DFT results

Compound  Symmetry  Functional  Volume per atom [Å³ per atom]
ordered GeS0.75Se1.25  C2, No. 5  PET-OMat-S (machine-learned potential)  28.4
AlIn2Ga9Se3S9  P31m, No. 157  PBE+D3(BJ)  23.3
HfZr2Ta3N6  P-62m, No. 189  GGA-PBE  11.3
Ta4NbC5  C2/m  r²SCAN  11.2